DFT results

Crystal & Space group & Case & Functional & Remark & Result & lab value \\
\hline
Sc2MnGe2 & P4/mbm & - & GGA-PBE & - & density 5.41 g/cm³; cohesive energy 4.55 eV/atom; states at Fermi level 0.73 per eV per atom & - \\
hexagonal ordered Ta0.5Nb0.5N & P-6m2 & - & r²SCAN & - & formation energy -1.3 eV/atom & - \\
monoclinic Be6B2O9 & C2 & - & r²SCAN & - & density 3.10 g/cm³; energy above competing phases 45 meV/atom; cohesive energy 6.39 eV/atom & - \\
tetragonal TaNi3 & P4/mmm & spin-paired calculation & r²SCAN & - & density 12.32 g/cm³; cohesive energy 5.80 eV/atom; states at Fermi level 0.21 per eV per atom & - \\
triclinic Os2OCl8 & P-1 & - & HSE06+D3 & - & volume 23 Å³/atom & - \\
monoclinic LiTi2Cl6 & C2/m & - & r²SCAN+U & - & density 2.53 g/cm³; energy above competing phases -9 meV/atom & - \\
orthorhombic LuIrSi & Pnma & - & GGA-PBE & - & theoretical band gap 0.0 eV & - \\
tetragonal CsBaBe4As4 & P4/mmm & - & GGA-PBE & - & formation energy -0.5 eV/atom & - \\
Ir2TeI4 & Cm & - & r²SCAN+D3 & - & volume 31 Å³/atom & - \\
tetragonal LiCuCdBr4 & I-4 & - & GGA-PBE & - & net magnetic moment 0.0 μB/atom & - \\
tetragonal K4NiSn4 & P42/n & - & r²SCAN & - & formation energy -0.2 eV/atom & - \\
trigonal Gd6O7Se2 & P-3m1 & - & GGA-PBE & - & formation energy -3.2 eV/atom & - \\
trigonal TlFe(SeO4)2 & P321 & - & r²SCAN+U & the magnetic order is undecided & net magnetic moment 0.4 μB/atom & - \\
rhombohedral (H3O)SiH3F2 & R3 & - & r²SCAN+D3 & - & volume 9 Å³/atom & - \\
trigonal BiTeI & P3m1 & - & r²SCAN+rVV10 & - & density 6.67 g/cm³; energy above competing phases -31 meV/atom; cohesive energy 2.58 eV/atom & density 6.91 g/cm³ (experimental density) \\
PbFCl-type BiOBr & - & - & HSEsol & - & theoretical least direct gap 3.39 eV; density 8.03 g/cm³; energy above competing phases -76 meV/atom & smallest direct gap 3.0 eV (293 K, optical absorption), density 8.08 g/cm³ (tetragonal, 298 K) \\
HfTa3O6 & R-3 & no spin & GGA-PBE & - & density 9.56 g/cm³; cohesive energy 7.59 eV/atom & - \\
trigonal CsBe2F5 & P321 & - & HSE & - & theoretical least direct gap 9.13 eV; density 3.03 g/cm³; energy above competing phases -15 meV/atom & - \\
cubic Ir2As & Fm-3m & - & r²SCAN & - & net magnetic moment 0.0 μB/atom & - \\
Cu2CoO4 & P-1 & element: Li & r²SCAN & - & mean voltage of filling it with Li 3.15 V; capacity on filling it with Li 104 mAh/g & - \\
rhombohedral MgAgSn & R-3m & - & r²SCAN & - & net magnetic moment 0.0 μB/atom & - \\
tetragonal LaRuBe & P4/nmm & - & r²SCAN+rVV10 & - & density 7.45 g/cm³; energy above competing phases 192 meV/atom; cohesive energy 5.10 eV/atom; states at Fermi level 0.47 per eV per atom & - \\
NaBi2VO6 & P21 & - & r²SCAN & - & energy above competing phases -8 meV/atom & - \\
tetragonal PbCu2O4 & I41/a & - & r²SCAN & - & formation energy -0.8 eV/atom & - \\